DFT results

| crystal | space group | system | functional | upper cut-off frequency enclosing 50% of the integrated spectral thermal conductivity κ(ω) [cm⁻¹] | upper cut-off frequency enclosing 90% of the integrated spectral thermal conductivity κ(ω) [cm⁻¹] |
|---|---|---|---|---|---|
| orthorhombic Y₂TeS₂ | No. 71 | at 300 K | r²SCAN+rVV10 | 64 | 166 |